First-principles data

Crystal & Case & Method & Remark & Thermochemical threshold energy at 0 K [eV] \\
\hline
gas-phase dissociative ionization e⁻ + AlHEt2 → AlHEt + C2H5⁺ + 2 e⁻ & - & ωB97M-V//ωB97X-D3(BJ) & not checked against measurements & 11.32 \\
polar dissociation of an isolated SbOCl2 molecule to SbCl2⁺ and O⁻ by electron impact & - & PBE0-D3(BJ)//ωB97X-D3(BJ) & not checked against measurements & 9.89 \\
the gas-phase dissociative ionization e⁻ + CuCp(PH3) → CuCp + PH3⁺ + 2 e⁻ & - & ωB97M-V//ωB97X-D3(BJ) & not checked against measurements & 11.50 \\
gas-phase dissociative electron attachment e⁻ + OsMe3 → OsMe2 + CH3⁻ & - & ωB97M-V//ωB97X-D3(BJ) & not checked against measurements & 2.54 \\
the gas-phase ion-pair formation e⁻ + GaCl2(StBu) → GaCl(StBu)⁺ + Cl⁻ + e⁻ & - & B2GP-PLYP-D3(BJ)//ωB97X-D3(BJ) & not checked against measurements & 7.66 \\
gas-phase dissociative electron attachment e⁻ + Te(OMe)2 → Te(OMe)⁻ + OCH3 & - & B2GP-PLYP-D3(BJ)//ωB97X-D3(BJ) & not checked against measurements & 0.55 \\
the gas-phase dissociative electron attachment e⁻ + WO2Cl → WO2⁻ + Cl & - & CCSD(T)//ωB97X-D3(BJ) & not checked against measurements; some of this molecule's thresholds have a large triples correction; spin-contaminated & 2.69 \\
gas-phase dissociative electron attachment e⁻ + CoCl2(py) → CoCl(py)⁻ + Cl & py: pyridine & r²SCAN-D4//ωB97X-D3(BJ) & not checked against measurements; a ground state's spin is unsure & 2.57 \\
dissociative electron capture by gaseous GeFCl to give GeCl + F⁻ & - & PBE0-D3(BJ)//ωB97X-D3(BJ) & not checked against measurements & 2.08 \\
gas-phase dissociative ionization e⁻ + SnMeCl3 → SnCl3⁺ + CH3 + 2 e⁻ & - & r²SCAN-D4//ωB97X-D3(BJ) & not checked against measurements & 11.38 \\
the gas-phase dissociative ionization e⁻ + AlCl2(OEt) → AlCl(OEt) + Cl⁺ + 2 e⁻ & - & CCSD(T)//ωB97X-D3(BJ) & not checked against measurements & 17.95 \\
appearance of I⁺ from gas-phase IF under electron impact (co-products: F + 2 e⁻) & - & ωB97M-V//ωB97X-D3(BJ) & not checked against measurements & 12.98 \\
the gas-phase dissociative ionization e⁻ + BCl2(PH3) → BCl(PH3)⁺ + Cl + 2 e⁻ & - & ωB97M-V//ωB97X-D3(BJ) & not checked against measurements & 11.31 \\
gas-phase ion-pair formation e⁻ + Pd(allyl)(NH2) → Pd(allyl)⁺ + NH2⁻ + e⁻ & - & B2GP-PLYP-D3(BJ)//ωB97X-D3(BJ) & not checked against measurements & 8.62 \\
gas-phase dissociative ionization e⁻ + Ta(OEt)4 → Ta(OEt)3 + OEt⁺ (rearranged) + 2 e⁻ & - & PBE0-D3(BJ)//ωB97X-D3(BJ) & not checked against measurements & 10.16 \\
gas-phase dissociative electron attachment e⁻ + SbH2Ph → SbH2 + Ph⁻ & - & ωB97M-V//ωB97X-D3(BJ) & not checked against measurements & 1.68 \\
the gas-phase ion-pair formation e⁻ + Ta(OMe)5 → Ta(OMe)4⁺ + OCH3⁻ + e⁻ & - & ωB97M-V//ωB97X-D3(BJ) & not checked against measurements & 7.43 \\
gas-phase dissociative ionization e⁻ + SiCl2(SMe2) → SiCl2⁺ + Me2S + 2 e⁻ & - & ωB97M-V//ωB97X-D3(BJ) & not checked against measurements & 10.34 \\
electron-induced ion-pair dissociation of gaseous SnH2(C2H4) into C2H4⁺ and SnH2⁻ & - & PBE0-D3(BJ)//ωB97X-D3(BJ) & not checked against measurements & 9.61 \\
gas-phase ion-pair formation e⁻ + InBr3(OMe2) → InBr2(OMe2)⁺ + Br⁻ + e⁻ & - & PBE0-D3(BJ)//ωB97X-D3(BJ) & not checked against measurements & 6.89 \\
gas-phase dissociative ionization e⁻ + Co(MeCp)(CO) → Co(CO)⁺ + MeCp + 2 e⁻ & - & ωB97M-V//ωB97X-D3(BJ) & not checked against measurements & 10.35 \\
the gas-phase dissociative ionization e⁻ + CrO2(OH)2 → CrO2(OH) + OH⁺ + 2 e⁻ & - & B2GP-PLYP-D3(BJ)//ωB97X-D3(BJ) & not checked against measurements; the double hybrid and the other functionals disagree; spin-contaminated & 19.15 \\
gas-phase dissociative ionization e⁻ + InH2(tBu) → InH2⁺ + tBu + 2 e⁻ & - & r²SCAN-D4//ωB97X-D3(BJ) & not checked against measurements & 8.68 \\
dissociative ionization of gaseous GeH2(NH3) into GeH(NH3) + H⁺ + 2 e⁻ by electron impact & - & B2GP-PLYP-D3(BJ)//ωB97X-D3(BJ) & not checked against measurements & 16.51 \\